| formula | symmetry | system | theory | remark | energy of substitution [eV] |
|---|---|---|---|---|---|
| Co1 Ni1 Si2 | Pmc2_1 | gallium on the silicon site (next to 4 Co, 2 Ni and 2 Si), 1/16 substitution | MACE-MPA-0 (machine-learned potential) | - | 0.79 |
| C1 Ge1 Si2 | R3m | vanadium on the silicon site (3-fold site), 1/14 substitution | DFT-PBE | doubtful | -0.74 |
| Hg3 Mg1 O6 Zn2 | P3m1 | aluminum on the zinc site (site 2 of 2), 1/6 substitution | DFT (LDA) | doubtful: it includes the strain energy of another functional's geometry | -4.26 |
| Cd1 Mg3 O6 Zn2 | P31m | copper on the zinc site, 1/6 substitution | r2SCAN+rVV10 | - | 2.76 |